Calculated properties

* a-In–Ga–Zn–O with cation ratio In:Ga:Zn = 1:4:1, Ga atom (bonded to 6 O at 1.92 to 2.12 Å), defect-free, quenched sample 7: LAK on r2SCAN geometries (remark: such values missed their lab check; a learned potential made the glass; the sign means little, as η is near 1) C_Q(⁷¹Ga) -9.4 MHz
* amorphous In-Ga-O with In:Ga = 1:2, Ga atom (with a share of the trapped electrons; neighbours O at 1.89, 1.90 and 1.90 Å; nearest metal In at 2.70 Å; 1.47 Å from the defect) at an O vacancy (charge 0; the missing O was bonded to 1 In and 2 Ga; nearest metals Ga at 1.5 Å, In at 1.5 Å, Ga at 2.5 Å, Ga at 3.3 Å and In at 3.4 Å): r2SCAN (remark: such values missed their lab check; a learned potential made the glass) C_Q(⁷¹Ga) -15.6 MHz, electric-field-gradient (EFG) asymmetry η 0.57
* amorphous In-Ga-O with In:Ga = 1:1, Ga atom (bonded to 4 O; 2.77 Å from the defect) at an O vacancy with one H 2.1 Å away (charge -1; as H on metal; the missing O was bonded to 3 Ga; the metals nearest to the vacant site are Ga at 1.7 Å, In at 1.7 Å, Ga at 2.7 Å, Ga at 3.3 Å and Ga at 3.4 Å): HSE06 on r2SCAN geometries (remark: such values missed their lab check; a learned potential made the glass; metals trap two of the electrons, and in HSE06 such forms are almost never as stable as charge +1; includes a lasting rearrangement of the glass) C_Q(⁷¹Ga) 13.3 MHz
* amorphous Ga-Zn-O with Ga:Zn = 2:1, Ga atom (bonded to 4 O; 2.81 Å from the defect) at an O vacancy (charge 0; the missing O was bonded to 3 Ga; nearest metals Ga at 1.4 Å, Ga at 1.5 Å, Ga at 2.8 Å, Ga at 3.4 Å and Ga at 3.6 Å): HSE06 on r2SCAN geometries (remark: such values missed their lab check; a learned potential made the glass; includes a lasting rearrangement of the glass) C_Q(⁷¹Ga) 17.6 MHz
* Ga₂O₃ with an amorphous structure, Ga atom (bonded to 5 O at 1.88 to 2.00 Å), defect-free, quenched sample 6: r2SCAN with semicore states (remark: such values missed their lab check; a learned potential made the glass) C_Q(⁷¹Ga) 8.1 MHz
* amorphous InGaZnO₄ quenched at 3 K/ps, Ga atom (bonded to 5 O; 3.91 Å from the defect) at an O vacancy with one H 2.2 Å away (charge -1; as H on metal; the missing O was bonded to 1 In, 1 Ga and 2 Zn; the metals nearest to the vacant site are Ga at 1.7 Å, Zn at 1.8 Å, Zn at 2.3 Å, In at 2.4 Å and Zn at 2.9 Å): r2SCAN (remark: such values missed their lab check; a learned potential made the glass; metals trap two of the electrons, and in HSE06 such forms are almost never as stable as charge +1) C_Q(⁷¹Ga) -12.9 MHz, electric-field-gradient (EFG) asymmetry η 0.73
* amorphous In-Ga oxide (In:Ga = 1:5), Ga atom (bonded to 4 O; 3.15 Å from the defect) at an O vacancy holding two H (charge +2; as one H on metal and a hydroxyl; the missing O was bonded to 3 Ga; nearest metals Ga at 1.8 Å, Ga at 2.1 Å, Ga at 2.1 Å, Ga at 3.1 Å and Ga at 3.6 Å): HSE06 on r2SCAN geometries (remark: such values missed their lab check; a learned potential made the glass) C_Q(⁷¹Ga) -18.5 MHz
* amorphous In-Ga-O with In:Ga = 2:1, Ga atom (neighbours O at 1.82, 1.82, 1.85 and 1.95 Å; nearest metal In at 3.04 Å; 3.04 Å from the defect) at interstitial H (charge +1; as a hydroxyl; nearest metals In at 2.5 Å, In at 2.5 Å, In at 2.6 Å, In at 2.9 Å and Ga at 3.0 Å): LAK on r2SCAN geometries (remark: such values missed their lab check; a learned potential made the glass) C_Q(⁷¹Ga) -25.8 MHz, electric-field-gradient (EFG) asymmetry η 0.73
* a-In–Ga–Zn–O with cation ratio In:Ga:Zn = 1:3:6, Ga atom (bonded to 5 O; to 4 O without the defect; 2.35 Å from the defect) at an O vacancy (charge +2; the missing O was bonded to 1 Ga and 3 Zn; nearest metals Zn at 1.7 Å, Ga at 2.3 Å, Ga at 2.6 Å, Zn at 2.8 Å and Zn at 2.8 Å): LAK on r2SCAN geometries (remark: such values missed their lab check; a learned potential made the glass; includes a lasting rearrangement of the glass) C_Q(⁷¹Ga) 33.0 MHz
* a-In–Ga–Zn–O with cation ratio In:Ga:Zn = 3:2:1, Ga atom (bonded to 4 O; to 5 O without the defect; 2.97 Å from the defect) at interstitial H (charge -1; as a hydroxyl; nearest metals Ga at 2.3 Å, Zn at 2.6 Å, In at 2.7 Å, Ga at 2.7 Å and Ga at 3.0 Å): r2SCAN (remark: such values missed their lab check; a learned potential made the glass; it may ionize in a larger cell; metals trap two of the electrons, and in HSE06 such forms are almost never as stable as charge +1) C_Q(⁷¹Ga) 20.2 MHz, electric-field-gradient (EFG) asymmetry η 0.75
* a-In–Ga–Zn–O with cation ratio In:Ga:Zn = 2:3:1, Ga atom (bonded to 5 O; 3.05 Å from the defect) at an O vacancy (charge +2; the missing O was bonded to 1 In and 2 Ga; nearest metals Ga at 2.3 Å, Ga at 2.4 Å, In at 2.6 Å, Zn at 2.8 Å and Ga at 3.1 Å): HSE06 on r2SCAN geometries (remark: such values missed their lab check; a learned potential made the glass; includes a lasting rearrangement of the glass) C_Q(⁷¹Ga) 15.7 MHz
* amorphous Ga-Zn-O with Ga:Zn = 1:1, Ga atom (bonded to 4 O; 3.98 Å from the defect) at an O vacancy holding two H (charge +2; as one H on metal and a hydroxyl; the missing O was bonded to 1 Ga and 2 Zn; nearest metals Ga at 1.7 Å, Zn at 2.1 Å, Zn at 2.1 Å, Zn at 2.9 Å and Zn at 3.8 Å): HSE06 on r2SCAN geometries (remark: such values missed their lab check; a learned potential made the glass) C_Q(⁷¹Ga) 14.5 MHz
* a-In–Ga–Zn–O with cation ratio In:Ga:Zn = 1:2:1, Ga atom (bonded to 4 O at 1.78 to 1.90 Å), defect-free, quenched sample 7: r2SCAN with semicore states (remark: such values missed their lab check; a learned potential made the glass) C_Q(⁷¹Ga) 24.6 MHz
* amorphous Ga-Zn-O with Ga:Zn = 5:1, Ga atom (bonded to 4 O; 3.07 Å from the defect) at an O vacancy holding one H (charge +1; as H on metal; the missing O was bonded to 3 Ga; nearest metals Ga at 1.6 Å, Ga at 2.0 Å, Ga at 3.0 Å, Ga at 3.1 Å and Zn at 3.3 Å): LAK on r2SCAN geometries (remark: such values missed their lab check; a learned potential made the glass; includes a lasting rearrangement of the glass) C_Q(⁷¹Ga) -26.0 MHz
* a-In–Ga–Zn–O with cation ratio In:Ga:Zn = 1:3:2, Ga atom (neighbours O at 1.91, 1.91, 1.99, 2.06 and 2.12 Å; H at 1.88 Å; nearest metal Zn at 2.86 Å; 1.88 Å from the defect) at interstitial H (charge -1; as H on metal; nearest metals In at 1.9 Å, Ga at 1.9 Å, Zn at 2.0 Å, Ga at 3.1 Å and Ga at 3.3 Å): r2SCAN (remark: such values missed their lab check; a learned potential made the glass; usually not the lowest form at this charge; the sign means little, as η is near 1) C_Q(⁷¹Ga) 15.7 MHz, electric-field-gradient (EFG) asymmetry η 0.98